Simulation summary

Crystal & Space group & System & Theory & Average outward displacement of the defect's nearest neighbors [Å] & Largest displacement of a host atom [Å] \\
\hline
ZrHfO$_{4}$ & P$\bar{4}$m2 & neutral antisite Hf on the Zr sublattice, simulation box of 48 atoms & r2SCAN & -0.022 & 0.022 \\
IrPt & R-3m & neutral Ir vacancy, 32-atom cell & LDA & -0.024 & 0.074 \\
SnMg$_{2}$GeO$_{6}$ & R3 & neutral vacancy on the Ge sublattice, simulation box of 40 atoms & PBEsol & 0.232 & 0.282 \\
NiPdGe & P4/nmm & neutral vacancy on the Pd sublattice, simulation box of 24 atoms & PBEsol & -0.016 & 0.099 \\